Calculated properties

Q: What does LAK give for Mg2Ir5BeB2 [P4/mbm] (structure optimized with r2SCAN)?
A: The ballistic conductance per area (across the (001) plane) is 0.879 ×10¹⁵ S/m², the ballistic conductance per area (across the (100) plane) is 0.420 ×10¹⁵ S/m², the ballistic conductance per area (across the (110) plane) is 0.395 ×10¹⁵ S/m², the ballistic conductance per area (across the (101) plane) is 0.854 ×10¹⁵ S/m² and the ballistic conductance per area (across the (111) plane) is 0.830 ×10¹⁵ S/m².